According to r²SCAN+rVV10, Li4MgTe3 (P-43m) has a ρ_calc of 3.18 g/cc, an energy relative to competing phases of 331 meV per atom and a cohesion energy of 2.79 eV atom⁻¹.
According to r²SCAN+U, B1 Cr1 O5 Te1 (P21/m) has a ρ_calc of 4.70 g/cc and an energy relative to competing phases of 65 meV per atom.
At the PBE level, bcc As shows a ρ_calc of 6.54 g/cc, an energy relative to competing phases of 445 meV per atom, a cohesion energy of 2.52 eV atom⁻¹ and an electronic density of states at the Fermi level N(EF) of 0.55 per eV per atom. As measured, As (R-3m) has a cohesive energy of 302.5 kJ/mol. As measured, As (phase not stated) has a density of 5.72 g/cm³ (293 K, one allotrope, not named).
According to r2SCAN, Ho1 Rh2 Si2 (I4/mmm) has a ρ_calc of 8.81 g/cc, an energy relative to competing phases of -102 meV per atom and an electronic density of states at the Fermi level N(EF) of 0.43 per eV per atom.
According to PBE, Er3O3BrCl2 (C2/m) has a ρ_calc of 6.05 g/cc and an energy relative to competing phases of 39 meV per atom.
According to r2SCAN, Ba1 Li2 O2 (P-3m1) has a ρ_calc of 4.41 g/cc and a cohesion energy of 4.34 eV atom⁻¹.
At the PBE level, Sr2CeO4 (I4/mmm) shows a ρ_calc of 5.00 g/cc, an energy relative to competing phases of 161 meV per atom and a cohesion energy of 5.79 eV atom⁻¹.
According to r2SCAN, SrBeGe (P63/mmc) has a ρ_calc of 4.25 g/cc, a cohesion energy of 3.61 eV atom⁻¹ and an electronic density of states at the Fermi level N(EF) of 0.20 per eV per atom.
According to r2SCAN, N2 Ta1 U1 (P63/mmc) (nonmagnetic calculation) has a ρ_calc of 15.47 g/cc, a cohesion energy of 7.05 eV atom⁻¹ and an electronic density of states at the Fermi level N(EF) of 1.389 per eV per atom.
At the r2SCAN level, In1 Pb1 Tm6 (Fm-3m) shows a ρ_calc of 10.16 g/cc and an electronic density of states at the Fermi level N(EF) of 0.79 per eV per atom.
According to r2SCAN, Fe3TiTe4 (P-43m) has a ρ_calc of 5.53 g/cc, an energy relative to competing phases of 112 meV per atom and a cohesion energy of 3.73 eV atom⁻¹.
At the r2SCAN level, Be1 Zn1 Zr1 (P63mc) shows a ρ_calc of 5.98 g/cc, a cohesion energy of 3.92 eV atom⁻¹ and an electronic density of states at the Fermi level N(EF) of 0.24 per eV per atom.
According to r2SCAN, CsMgAlF6 (Imma) has a ρ_calc of 3.90 g/cc, an energy relative to competing phases of -43 meV per atom and a cohesion energy of 5.01 eV atom⁻¹.
According to r2SCAN, D022 NbNi3 (nonmagnetic calculation) has a ρ_calc of 9.26 g/cc, a cohesion energy of 5.37 eV atom⁻¹ and an electronic density of states at the Fermi level N(EF) of 0.383 per eV per atom.
According to r2SCAN, Al1 In1 Th6 (Fm-3m) has a ρ_calc of 10.74 g/cc, an energy relative to competing phases of 34 meV per atom, a cohesion energy of 5.38 eV atom⁻¹ and an electronic density of states at the Fermi level N(EF) of 0.98 per eV per atom.
According to r2SCAN, Na15Y3Cu2 (P4/mmm) has a ρ_calc of 1.85 g/cc, a cohesion energy of 1.83 eV atom⁻¹ and an electronic density of states at the Fermi level N(EF) of 0.52 per eV per atom.